Task: estimate the HSE result for CoSc4 [I4/m, #87].
Answer: ΔEf -0.05 eV atom⁻¹

Q: What does MACE-MPA-0 (machine-learned potential) give for BaSn2 [P63/mmc]?
A: The ΔEf is -0.57 eV atom⁻¹.

Q: What does HSE give for Ba2CdBiAs [Cmc21]?
A: The ΔEf is -1.02 eV atom⁻¹.

Task: estimate the rVV10 result for MgGeO3 [P21/m].
Answer: ΔEf -2.24 eV atom⁻¹
Experimentally, MgGeO3 (phase not stated) has a formation enthalpy of -1208.3 kJ/mol (298 K).

Task: estimate the WC result for Ga2S2Te [I41md].
Answer: ΔEf -0.56 eV atom⁻¹

Q: What does GGA-PBEsol give for B2CS [I-42d, #122]?
A: The ΔEf is -0.25 eV atom⁻¹.

Task: estimate the rVV10 result for Mo2S5SeTi [P3m1, #156].
Answer: ΔEf -1.00 eV atom⁻¹

Task: estimate the HSE result for Al2C4TaTi5 [P-3m1, #164].
Answer: ΔEf -0.92 eV atom⁻¹

Task: estimate the MACE-MPA-0 (machine-learned potential) result for In2MgO6Ti [R3, #146].
Answer: ΔEf -2.36 eV atom⁻¹

Task: estimate the DFT-LDA result for η-Hf3N2 [R-3m].
Answer: ΔEf -1.82 eV atom⁻¹

Task: estimate the RPA@r2SCAN result for Pd3Ag [Pm-3m].
Answer: ΔEf -0.02 eV atom⁻¹

Q: What does HSE give for HfNb2O10W [P4mm, #99]?
A: The ΔEf is -2.67 eV atom⁻¹.

Q: What does GGA-PBEsol give for YHfZr2 [P4/mmm]?
A: The ΔEf is 0.14 eV atom⁻¹.

Task: estimate the r2SCAN+D3(BJ) result for Br3ClPt [Cc, #9].
Answer: ΔEf -0.56 eV atom⁻¹

Task: estimate the PET-OMat-S (machine-learned potential) result for AsPd5Zr [P4/mmm, #123].
Answer: ΔEf -0.65 eV atom⁻¹

Task: estimate the vdW-DF3-opt1 result for CuLiMgZn [F-43m, #216].
Answer: ΔEf -0.08 eV atom⁻¹

Q: What does r2SCAN+rVV10 give for Fe2O9PbSr3 [P-3m1, #164]?
A: The ΔEf is -2.17 eV atom⁻¹.

Task: estimate the HSE result for CaPbS5Sn3 [Imm2, #44].
Answer: ΔEf -0.78 eV atom⁻¹

Q: What does r²SCAN give for ordered PdGe0.5Si0.5 [Fm-3m, #225]?
A: The ΔEf is -0.15 eV atom⁻¹.

Q: What does r²SCAN give for Pd3Pt5 [R-3m, #166]?
A: The ΔEf is -0.04 eV atom⁻¹.

Q: What does HSE give for hexagonal RuScSi (remark: doubtful: it includes the strain energy of another functional's geometry)?
A: The ΔEf is -1.10 eV atom⁻¹.

Q: What does RPA@r2SCAN give for CuNbNi2 [P4/mmm, #123]?
A: The ΔEf is 0.05 eV atom⁻¹.

Task: estimate the RPA@r2SCAN result for NiRu2W [I4/mmm, #139].
Answer: ΔEf 0.06 eV atom⁻¹

Q: What does LAK give for AlHfPd2Sr [I-4m2, #119]?
A: The ΔEf is -0.54 eV atom⁻¹.